Simulation summary

When Ti7MoC4 (R3m) is calculated with DFT-r2SCAN, the D(E) averaged from about 0.4 eV below to about 0.4 eV above EF is 0.617 states/eV per atom.
We ran DFT-HSE06 on Au4In4Bi3Sb (Cm) and found that its D(E) averaged from about 0.4 eV below to about 0.4 eV above EF is 0.360 states/eV per atom.
When a neutral hydrogen interstitial defect in Sr4Ag (Pm-3m) (supercell of 35 atoms) is calculated with DFT-HSE06, the D(E) averaged from about 0.4 eV below to about 0.4 eV above EF is 0.830 states/eV per atom.
When Cu substituting for Sn in Ta3Sn (Pm-3n) (1 in 8) is calculated with DFT-r2SCAN, the D(E) averaged from about 0.4 eV below to about 0.4 eV above EF is 1.007 states/eV per atom.
We ran HSE12s on a neutral hafnium monovacancy (site 2 of 3) in Hf10Ge7 (P-31m) (supercell of 34 atoms) and found that its D(E) averaged from about 0.4 eV below to about 0.4 eV above EF is 0.478 states/eV per atom.
When an indium atom occupying a zinc lattice site (site 1 of 2) in AgZn2Ga (R3m) (25% In doping) is calculated with HISS (remark: doubtful: the k-mesh, or the interpolation on it, may be too coarse), the D(E) averaged from about 0.4 eV below to about 0.4 eV above EF is 0.288 states/eV per atom.
We ran rVV10 on a neutral hafnium monovacancy (site 2 of 2) in ordered Hf0.75Ti0.25Se2 (P-3m1) (supercell of 36 atoms) and found that its D(E) averaged from about 0.4 eV below to about 0.4 eV above EF is 0.410 states/eV per atom.
When TaMoRh3Co3 (P-6m2) is calculated with DFT-PBEsol, the D(E) averaged from about 0.4 eV below to about 0.4 eV above EF is 0.860 states/eV per atom, the spin polarization near EF is -1.04 % and the max. atomic spin moment ms is 0.273 μB.
When a neutral rhodium-on-magnesium antisite in Mg2RhGa (P6_3/mmc) (supercell of 32 atoms) is calculated with DFT-HSE06, the D(E) averaged from about 0.4 eV below to about 0.4 eV above EF is 0.375 states/eV per atom.
We ran DFT-r2SCAN on Au substituting for Ni (11-fold site) in Ni6HfGe4 (P-6m2) (1 in 18) and found that its D(E) averaged from about 0.4 eV below to about 0.4 eV above EF is 0.469 states/eV per atom.
We ran rev-vdW-DF2 on a gold atom occupying a gallium lattice site in LaCu2GaGe (I4mm) (1 out of 5) and found that its D(E) averaged from about 0.4 eV below to about 0.4 eV above EF is 0.429 states/eV per atom.
We ran DFT (LDA) on a neutral germanium monovacancy in Mn5FeGe3 (P6_3/mcm) (supercell of 36 atoms) and found that its D(E) averaged from about 0.4 eV below to about 0.4 eV above EF is 0.880 states/eV per atom, its spin polarization near EF is -23.45 %, its total spin moment ms of the cell is 68.83 μB and its max. atomic spin moment ms is 3.413 μB.
We ran TM on Cd substituting for Ag (13-fold site) in TiAg2Cu3Al4 (Cm) (1 in 6) and found that its D(E) averaged from about 0.4 eV below to about 0.4 eV above EF is 0.507 states/eV per atom.
We ran DFT-HSE06 on Ir2CuZn5 (I4/mmm) (remark: doubtful) and found that its D(E) averaged from about 0.4 eV below to about 0.4 eV above EF is 0.263 states/eV per atom.
We ran v2-sregTM on Zr2TiO4 (Fmmm) and found that its D(E) averaged from about 0.4 eV below to about 0.4 eV above EF is 0.343 states/eV per atom.
We ran DFT-r2SCAN on Hf2Ta3V2C7 (R3m) and found that its D(E) averaged from about 0.4 eV below to about 0.4 eV above EF is 0.339 states/eV per atom.